Calculated properties

| compound | case | theory | remark | result |
|---|---|---|---|---|
| amorphous InGaZnO4 with 6.9 OH per nm² | surface Zn atom (bonded to 3 O, and to Cl of the adsorbate; 3.4 Å below the adsorbate-free surface's top heavy atom) beside intact adsorbed BCl3, coverage 0.86 per nm² | r2SCAN ΔSCF on r2SCAN+rVV10 geometries | its lab check passed, but had no case like this; one small patch, and a learned potential made the glass; the surface is metastable, as it has a lower form; a bond of the surface opens | Zn 2p3/2 core-level shift with respect to the substrate line 0.49 eV; Zn 2p3/2 initial-state shift vs. the substrate line 0.48 eV; Zn 2p3/2 core-level shift from the substrate line (final-state part only) 0.01 eV |
| hydroxylated (0001) surface of wurtzite ZnO with 5.6 bridging OH groups per nm² | surface Zn atom (bonded to 3 O, and to Cl of the adsorbate; 1.3 Å below the adsorbate-free surface's top heavy atom) beside reacted AlMe2Cl (split into C2H6Al (on O) and Cl (on Zn)), coverage 0.92 per nm² | r2SCAN ΔSCF on r2SCAN+rVV10 geometries | its lab check passed, but had no case like this; the slab has an unscreened polarization field; the slab's own field lowers the top's lines by roughly 0.2 eV against the substrate's; other products may be lower | Zn 2p3/2 core-level shift with respect to the substrate line 0.44 eV; Zn 2p3/2 initial-state shift vs. the substrate line 0.33 eV |